CuCl2, sheet, -1.2% uniaxial strain in its plane, at right angles to a shortest lattice vector | r²SCAN | in-plane strain perpendicular to the loading direction 0.092 %
CoCrS2Br2, two-dimensional crystal, -1% uniaxial strain along the shortest lattice vector | GGA-PBEsol | in-plane strain perpendicular to the loading direction 0.084 %